Simulation summary

formula & symmetry & system & method & remark & result \\
\hline
Cd$_2$Hg$_2$ZnS$_5$ & I$\bar{4}$m2 & - & Stillinger-Weber (force field) & without LO-TO splitting & highest-frequency Γ mode without LO–TO splitting 429 1/cm \\
Cs2SeCl4Br2 & I4/mmm & - & GGA-PBEsol & - & ε$_s$ 8 \\
MgAg2GeS4 & P-42m & - & r2SCAN meta-GGA & without LO-TO splitting & highest-frequency Γ mode without LO–TO splitting 361 1/cm \\
Y$_2$Ga$_3$Al$_3$ & Pmmm & - & MACE-MPA-0 (machine-learned potential) & - & formation energy from the elements -0.5 eV/atom \\
YCu & P6$_3$/mmc & using the YPt cell parameters & DFT-LDA & - & net magnetic moment μ 0.0 μB per atom \\
CsIn$_4$Cl$_5$ & I4/m & - & vdW-DF3-opt2 & - & mean atomic volume 34 Å³/atom \\
LiRh$_2$NiC & P4/mmm & - & MACE-MPA-0 (machine-learned potential) & - & frequency of the lowest Γ-point optical mode (negative values denote imaginary frequencies) 75.60 1/cm \\
Sr4AsP11 & P1 & - & PET-OMat-S (machine-learned potential) & - & formation energy from the elements -0.6 eV/atom \\